When Mo₂VCr₂N₅ (R3m, #160) is calculated with MACE-MPA-0 (machine-learned potential) (remark: doubtful: it relaxed to a cell whose proportions differ from the given one's by over 8%), the average volume per atom is 9.4 A^3/atom.
When Ti₂Sb₂TeSe (Imm2, #44) is calculated with DFT-PBEsol, the average volume per atom is 21.4 A^3/atom.